DFT results

Formula	System	Theory	Axial stress at an applied strain of 18% [GPa]	Axial stress at an applied strain of 21% [GPa]	Axial stress at an applied strain of 24% [GPa]	Axial stress at an applied strain of 27% [GPa]	Axial stress at an applied strain of 30% [GPa]	Axial stress at an applied strain of 33% [GPa]
A1 (fcc) Cu as an ideal crystal	strained in tension perpendicular to (320) at 0 K, lateral lattice vectors frozen, shear not allowed, minimal cell and hence no slip, tensile stress > 0	PBEsol	20.6	21.7	22.3	22.7	22.9	23.1